TaCl<sub>5</sub> on a fluorinated monoclinic HfO<sub>2</sub>(001) slab with 7.6 F in bridging sites per nm², coverage 0.95 per nm², intact / rev-vdW-DF2//r²SCAN+rVV10 (remark: not checked against measurements; one of several forms of this termination; the surface is metastable, as it has a lower form) / energy of adsorption, negative when adsorption is favorable -1.40 eV
CF<sub>3</sub>COOH adsorbate on a fluorinated α-Al<sub>2</sub>O<sub>3</sub>(0001) slab, 15.3 bridging F atoms/nm², coverage 0.73 per nm², intact / ωB97M-V//r²SCAN+rVV10 (remark: not checked against measurements) / energy of adsorption, negative when adsorption is favorable -0.35 eV
Cu(acac)2 adsorbed on α-cristobalite SiO2(101) with 4.9 single silanols per nm², coverage 0.61 per nm², intact / HSE06-D3//r²SCAN+rVV10 (remark: the same calculation in r2SCAN+rVV10 missed its lab check) / energy of adsorption, negative when adsorption is favorable -1.73 eV
RhCp(CO)2 adsorbed on Rh(111) precovered with 5.1 O per nm², 1.57 nm² cell / RPBE//rev-vdW-DF2 (remark: the same calculation in rev-vdW-DF2 missed its lab check on clean surfaces) / E<sub>ad</sub> (negative = bound) -0.76 eV
CO adsorbed on Co/Si-terminated CoSi(100) precovered with 9.4 SiCl per nm², 1.17 nm² cell / RPBE//rev-vdW-DF2 (remark: the same calculation in rev-vdW-DF2 missed its lab check on clean surfaces; the layer rearranges into a higher form than its reference, and a lower one may exist) / E<sub>ad</sub> (negative = bound) 0.51 eV / change in adsorption energy relative to the clean surface (positive = weaker binding) 2.23 eV
SiMeCl3 adsorbed on Si(100)-(2×1), with one H on each dimer atom, coverage 0.85 per nm², intact / ωB97M-V//r²SCAN+rVV10 (remark: not checked against measurements) / energy of adsorption, negative when adsorption is favorable -0.42 eV
HMe-amd adsorbed on Cu(111), HMe-amd: N,N'-dimethylacetamidine / r²SCAN+rVV10//rev-vdW-DF2 (remark: the same calculation in rev-vdW-DF2 missed its lab check) / E<sub>ad</sub> (negative = bound) -1.24 eV / formation energy w.r.t. CH<sub>4</sub>(g) + NH<sub>3</sub>(g) + H<sub>2</sub>(g) 3.90 eV
aluminum acetylacetonate species Al(acac)(CH<sub>3</sub>)<sub>2</sub> on Mo(321), acac: acetylacetonate / RPBE//rev-vdW-DF2 (remark: the same calculation in rev-vdW-DF2 missed its lab check; some starts fell apart, so it may be short-lived) / E<sub>ad</sub> (negative = bound) -1.46 eV / formation energy relative to Al(s), CH<sub>4</sub>(g), H<sub>2</sub>O(g) and H<sub>2</sub>(g) 4.34 eV
BH<sub>2</sub>OC(CH<sub>3</sub>)(CHC(CH<sub>3</sub>)(O)) surface species on Ru(10-11) / r²SCAN+rVV10//rev-vdW-DF2 (remark: the same calculation in rev-vdW-DF2 missed its lab check; some starts fell apart, so it may be short-lived) / E<sub>ad</sub> (negative = bound) -3.45 eV / energy of formation from BH<sub>3</sub>(g), H<sub>2</sub>O(g), CH<sub>4</sub>(g) and H<sub>2</sub>(g) 0.81 eV
Hf(NEt2)4 adsorbed on Si0.5Ge0.5(100)-(2×1), with one H on each dimer atom, coverage 0.41 per nm², intact / rev-vdW-DF2//r²SCAN+rVV10 (remark: not checked against measurements; one random arrangement of the alloy) / energy of adsorption, negative when adsorption is favorable -0.73 eV
acetylacetone (enol) adsorbed on TiN(111), with a full layer of O in the places of the next N, coverage 1.08 per nm², intact / r²SCAN+rVV10 (remark: not checked against measurements; an idealized termination; at best metastable, as a reacted form is lower in r2SCAN+rVV10; a bond of the surface opens) / energy of adsorption, negative when adsorption is favorable -1.08 eV
ZnEt2 adsorbed on amorphous Si3N4 with 4.3 NH2 and 4.3 NH per nm², coverage 0.43 per nm², intact / HSE06-D3//r²SCAN+rVV10 (remark: not checked against measurements; one small patch, and a learned potential made the glass; the surface is metastable, as it has a lower form) / energy of adsorption, negative when adsorption is favorable -1.11 eV